Simulation summary

Crystal & Symmetry & System & Method & Strain energy per atom [meV atom⁻¹] & Mean in-plane normal stress in the tension-positive convention [GPa] \\
\hline
Ge5SiN8 & F-43m & +0.75% biaxial strain in the (111) plane & GGA-PBEsol & 2.075 & 4.515 \\